Q: What does scalar-relativistic ωB97M-V give for a single gas-phase pair of neutral Te and Bi atoms (lowest electronic state found, head-on collision, by centre-of-mass energy) (remark: not checked against measurements)?
A: The distance of closest approach (at 300 eV) is 1.056 Å, the distance of closest approach (at 1000 eV) is 0.791 Å and the distance of closest approach (at 3000 eV) is 0.579 Å.

Task: estimate the r2SCAN result for W(O) Σ3 (112)/[1-10] symmetric tilt grain boundary, bcc W host with O at the boundary (one solute atom per 0.74 nm²) (remark: only its sign was checked against measurements).
Answer: Rice-Wang change in the work of separation per solute atom (negative if embrittling) (solute at its most stable site on either fracture surface) -3.69 eV and change in the work of separation per area (solute at its most stable site on either fracture surface) -0.80 J/m²

Task: estimate the B2GP-PLYP-D3(BJ)//ωB97X-D3(BJ) result for gaseous PH2(NMe2) (name: (dimethylamino)phosphine) (remark: not checked against measurements).
Answer: vertical ionization energy 8.73 eV and adiabatic ionization energy 7.75 eV

Task: estimate the r2SCAN+rVV10 result for CF3COOH adsorbed at the bare (110) facet of RuO2 (coverage 0.85 per nm², reacted: split into C2O2F3 (on Ru) and H (on O), 1 O-H bond opened) (remark: this method missed its lab check; the slab's magnetism is unchecked; the slab's magnetism is probably much exaggerated; other products may be lower).
Answer: reactive adsorption energy from the gas (negative if exothermic) -2.98 eV

Q: What does RPBE ΔSCF on r2SCAN+rVV10 geometries give for a C atom (in CH3; bonded to 3 H, and to 3 Mo of the surface) of reacted SiMe3(NMe2) (split into C4H12NSi (on Mo) and CH3 (on Mo)) on clean Mo(110) (coverage 0.89 per nm²) (remark: not checked against measurements; other products may be lower)?
A: The core-level C 1s binding-energy shift (relative to C bonded to 3 H and Si in gaseous SiMe3(NMe2), after adding the adsorbate-free surface's work function) is -0.94 eV.

Task: estimate the a collision-limit estimate on ωB97M(2)//PBE0-D3(BJ) result for the gas-phase reaction Al(OMe)3 → Al(OMe)2 + OMe (remark: not checked against measurements).
Answer: log10 of an upper bound on the high-pressure rate constant in s⁻¹ (200 °C) -32.7, log10 of an upper bound on the high-pressure rate constant in s⁻¹ (300 °C) -23.6 and log10 of an upper bound on the high-pressure rate constant in s⁻¹ (400 °C) -17.2

Q: What does binary-encounter-Bethe (BEB) theory on Hartree-Fock orbitals with an ωB97M-V threshold give for gaseous CF3SO3H (name: trifluoromethanesulfonic acid) (remark: not checked against measurements)?
A: The total electron-impact ionization cross section at 200 eV is 9.13 Å², the total electron-impact ionization cross section at 500 eV is 6.03 Å² and the total electron-impact ionization cross section at 1000 eV is 3.84 Å².

Task: estimate the r2SCAN-D4//PBE0-D3(BJ) result for the gas-phase reaction TeH(hmds) → Te + SiMe3(NHSiMe3) (hmds: bis(trimethylsilyl)amido) (remark: not checked against measurements; spin-orbit coupling is treated only roughly).
Answer: reaction enthalpy at 298 K 44.9 kJ/mol

Q: What does r2SCAN+rVV10 give for the reaction Co* + 2 Cl* + pyridine(g) → Co vacancy + CoCl2(py)(g) (py = pyridine) at a top Co atom (originally bonded to 5 Cl) on CoCl2(10-14) (1.49 nm² cell) (remark: not checked against measurements)?
A: The overall reaction energy per atom removed is 1.43 eV.

Task: estimate the r2SCAN result for an O atom (of a hydroxyl; neighbours Zn at 1.91 Å (which has 4 O), Ga at 2.13 Å (5 O), In at 2.31 Å (6 O); H at 0.979 Å; 0.98 Å from the defect) at interstitial H (charge +1; as a hydroxyl; nearest metals Zn at 2.2 Å, In at 2.5 Å, In at 2.6 Å, Ga at 2.6 Å and In at 2.7 Å) in non-crystalline InGaZnO4 (remark: such values missed their lab check; a learned potential made the glass).
Answer: quadrupole coupling C_Q of ¹⁷O -5.77 MHz and field-gradient asymmetry η 0.68

Q: What does r2SCAN give for SiGe (space group F-43m) doped with P to 1.5×10²¹ cm⁻³ (6.25% substitution of Si) (ordered alloy, periodic array of neutral dopants, at the undoped r2SCAN lattice, no spin-orbit coupling) (remark: not checked against measurements)?
A: The computed band gap of the undoped host is 0.774 eV.

Q: What does HSE06 + Boltzmann transport with a constant relaxation time give for ZrPtGa [P-62c] (r2SCAN structure) (remark: the same calculation in r2SCAN missed its lab check on Hall coefficients for a constant mean free path; so anisotropic that a polycrystal's value can lie far from the mean)?
A: The ordinary weak-field Hall coefficient at 295 K (negative if electron-like) (field along a) is -7.20 ×10⁻¹⁰ m³/C, the ordinary weak-field Hall coefficient at 295 K (negative if electron-like) (field along c) is -11.4 ×10⁻¹⁰ m³/C and the ordinary weak-field Hall coefficient at 295 K (negative if electron-like) (averaged over directions) is -8.59 ×10⁻¹⁰ m³/C.